Computed values

compound	symmetry	case	method	remark	result
a-InGaZnO (In:Ga:Zn = 5:1:3)	-	In atom (bonded to 5 O; to 6 O without the defect; 2.51 Å from the defect) at an O vacancy holding one H (charge +1; as H on metal; the missing O was bonded to 3 In and 1 Zn; nearest metals In at 2.0 Å, In at 2.4 Å, In at 2.5 Å, Zn at 2.9 Å and In at 3.4 Å)	r2SCAN meta-GGA	such values missed their lab check, which had only other elements; a learned potential made the glass; the structure isn't a minimum in HSE06	¹¹⁵In nuclear quadrupole coupling constant (C_Q) -96 MHz; EFG asymmetry parameter η 0.39
4H-SiC	P6$_3$mc	Ni interstitial defect, 4H polytype, neutral, 1e20 defects/cm³, 300 K, relaxation-time approximation	r2SCAN + T-matrix and Boltzmann transport	this method missed its lab check	frequency below which phonons carry 50% of the heat 2.6 THz; phonon mean free path at 50% cumulative thermal conductivity 910 nm